Within r2SCAN+rVV10//rev-vdW-DF2, the reaction Ru(cymene)* + O* → Ru(cyclo[C(C(CH3)2)CHCHC(CH3)CHCH])* + OH* on Ru(0001) (cymene: p-cymene) (remark: this method puts whole depositions too far uphill) is found to have a reaction energy (each species adsorbed separately) of 0.14 eV.
The reaction N-H* + MgCp2 → N-Mg(C5H5)* + CpH (first ligand exchange) on Si(100)-(2×1) fully terminated by H–Si–Si–NH2 dimers, all oriented the same way along the row (computational cell spanning 1.18 nm^2) was studied in RPBE//r2SCAN+rVV10 (remark: not checked against measurements), where its reaction energy (from the separated reactants to the separated products) equals 0.14 eV, its reaction energy (from the separated reactants to the adsorbed products, before desorption) equals 0.61 eV and its desorption energy of the gaseous product equals -0.47 eV.
decomposition of adsorbed CH2C(O)CHC(C)O to adsorbed CH2C(O)CHCO and adsorbed atomic carbon on the Co(0001) surface was studied in r2SCAN+rVV10//rev-vdW-DF2 (remark: not checked against measurements; its magnetic state may differ from rev-vdW-DF2's), where its reaction energy (each species adsorbed separately) equals 0.81 eV.
Within rev-vdW-DF2//r2SCAN+rVV10, the etch step (*O)2ZrF2 + HF(g) + H2O(g) → (*O)ZrF3···*OH + H2O(g) (HF adding across the Zr-O back bond, with H2O as the proton's relay; once the site has reacted with 1 HF; Zr in place of the reacting Si atom; the site also has a dative bond to *OH) on α-cristobalite SiO2(101) surface with 4.9 single silanols/nm² (lateral cell size: 1.63 nm²) (remark: not checked against measurements) is found to have a reaction energy (from the separated reactants to the separated products) of -0.66 eV and a reaction energy (from the separated reactants to the separated products, at the best site found) of -0.77 eV.